Computed values

| Compound | Space group | Case | Method | Remark | Result |
|---|---|---|---|---|---|
| CsGdTe2 | P63/mmc | - | MACE-MPA-0 (machine-learned potential) | - | formation energy -1.44 eV per atom |
| Ir2VAl | Fm-3m | - | vdW-DF-cx | doubtful: it includes the strain energy of another functional's geometry | formation energy -0.59 eV per atom |
| In2B3N4As | Imm2 | +1.5% biaxial strain in the (001) plane | rev-vdW-DF2 | doubtful: the k-mesh, or the interpolation on it, may be too coarse | density of states within about 0.2 eV of the Fermi level 0.234 states/eV per atom |
| MgZnS2 | Pmc21 | -1.2% uniaxial strain along [010] | HSE06 | - | volume 21.2 Å³ per atom |
| C14H12N2S4 | P-1 | at 2 GPa | MACE-MPA-0+D3(BJ) (machine-learned potential) | - | volume 10.4 Å³ per atom |
| C11H15AuCl2N2O2 | P1 | - | r²SCAN+D3(BJ) | - | formation energy -0.26 eV per atom |
| ludlamite H8Fe3P2O12 | - | - | PBEsol | - | magnetic moment 0.48 μB per atom |
| HfNbGaC | P-6m2 | - | HSE06 | - | formation energy -0.78 eV per atom |